DFT results

radium nitrate (P-1, #2), (011) surface plane by r2SCAN+rVV10 → E_vac − E_VBM 7.03 eV
Bi3InTe6 (R3m) by r2SCAN+rVV10 → shear modulus of elasticity 10 GPa, modulus of elasticity in tension 27 GPa
CsPd12Ag3S2 (P-3, #147) by DFT-r2SCAN → cell volume per atom 18.8 Å³/atom
Ca2Co3O8 (P-1, #2) by r2SCAN+U → calculated Eg 1.53 eV
PbTi8Si15O48 (P1, #1) by r2SCANh → calculated Eg 4.18 eV
Na3Li4SrAg2Mg2Te8 (Pm, #6), (10-2) surface plane by DFT-r2SCAN → surface energy 0.33 J/m2
Bi6MoO9Cl6 (Pc, #7) by r2SCAN+D4 → enthalpy of formation -1.56 eV/atom
La4CuAu2As8 (C2) by DFT-r2SCAN → cell volume per atom 23.7 Å³/atom